[r²SCAN] SnPbSi6C4Ge4 (Amm2, No. 38): atomic volume = 16.8 A^3/atom
[PET-OMat-S (machine-learned potential)] TaVCo4Mo2 intermetallic (P-4m2, No. 115): G_H = 53.58 GPa, isotropic Young's modulus in the Voigt–Reuss–Hill (VRH) scheme = 147.3 GPa, C11 = 287.9 GPa, C12 = 112.4 GPa, C13 = 185.8 GPa, C33 = 225.4 GPa
[HSE12s] FeB-type TiSi (Pnma), +2.25% shear strain between [001] and [010]: computed E_g = 0.00 eV [measured: unstrained TiSi (Pnma): band gap 0 eV (metallic, no gap)]
[HSE] NaCaTiBiO6 (F-43m, No. 216): computed E_g = 2.76 eV
[HSE] Pb3Mg3SSe5 (P3m1, No. 156), +1.5% [0001]/[1-100] shear strain: ⟨d_NN⟩ = 2.819 Å, shortest bond length from Pb to its first coordination sphere = 2.965 Å, maximum first-shell bond length around lead = 3.075 Å
[GGA-PBEsol] DyIrInGa4 intermetallic (P4/mmm, No. 123): density of states N(E) averaged over approximately E_F ± 0.2 eV = 1.166 states/eV per atom, spin polarization near the Fermi level = -77.13 %, maximum local spin moment = 4.616 μ_B
[r²SCAN] In5AlN4Sb2 (P3m1, No. 156): density of states N(E) averaged over approximately E_F ± 0.4 eV = 0.231 states/eV per atom
[LDA] MgCdZn4Te6 (P3m1): computed E_g = 0.70 eV
[r2SCAN+D3(BJ)] Pt2S2SeTe (P21/m, No. 11), external pressure of 2 GPa (remark: doubtful): computed E_g = 0.00 eV
[PET-OMat-S (machine-learned potential)] ScIn2Al2N5 (scandium indium aluminum nitride) (R3m, No. 160): C44 = 44.99 GPa, Poisson's ratio from the Hill-averaged bulk and shear moduli = 0.311, polycrystalline P-wave velocity = 6.813 km/s, polycrystalline shear wave velocity = 3.566 km/s, θ_D from elastic constants = 497.7 K
[r²SCAN] LiAg6Al intermetallic (P4/mmm, No. 123): computed E_g = 0.00 eV
[PBEsol+DMFT] VSe (vanadium selenide) (P63/mmc, No. 194) (remark: not the ground state): computed E_g = 0.69 eV
[SCAN] HfPdCdAl (F-43m): atomic volume = 17.3 A^3/atom
[r²SCAN] CoNi5In2 intermetallic (I4/mmm, No. 139): density of states N(E) averaged over approximately E_F ± 0.2 eV = 0.765 states/eV per atom, spin polarization near the Fermi level = -66.22 %, G_H = 45.20 GPa, isotropic Young's modulus in the Voigt–Reuss–Hill (VRH) scheme = 123.4 GPa, C11 = 249.9 GPa, C12 = 55.65 GPa
[GGA-PBEsol] InRuO3 (indium ruthenium oxide) (Pnma, No. 62): magnetic moment = 0.18 Bohr magnetons per atom
[GFN1-xTB (tight binding)] Ag3CuBr8 (silver copper bromide) (R-3m, No. 166), external pressure of 2 GPa: atomic volume = 24.7 A^3/atom
[HSE] Mg2Ni10As3P (C2), +3% biaxial strain in the (010) plane: density of states N(E) averaged over approximately E_F ± 0.4 eV = 0.399 states/eV per atom, elastic strain energy = 12.57 meV atom⁻¹, ⟨σ_∥⟩ (tension positive) = 4.992 GPa
[GGA-PBEsol] Ga2SeTe2 (Imm2, No. 44) (remark: doubtful): average electronic part of the relative permittivity = 10.58, static refractive index n(0) averaged over directions = 3.253
[GFN1-xTB (tight binding)] TiSSe, sheet, uniaxially strained in-plane by +2%, normal to a shortest lattice vector (remark: doubtful: the gap is so narrow that the bands may be crossed or inverted): computed smallest direct gap = 0.048 eV
[vdW-DF] CsKO8BrCl (R3m, No. 160): ΔE_f = -0.54 eV per atom
[PET-OMat-S+D3(BJ) (machine-learned potential)] Cd4Hg3S6Se (R3m): lowest optical phonon frequency at Γ (imaginary shown as negative) = 16.01 cm⁻¹
[HSE06+BSE] Al4CO4 (Cmc21), +0.5% uniaxial strain along [100]: median energy of optical transitions = 8.514 eV
[PBEsol+DMFT] Pt2CoNiAl4 (P4mm): maximum PM-phase persistent d-shell moment = 0.203 μ_B, largest instantaneous d-shell moment m_inst = 1.323 μ_B, m*/m_band = 1.159
[WC] NiPbH6 (nickel lead hydride) (R-3m, No. 166): atomic volume = 8.7 A^3/atom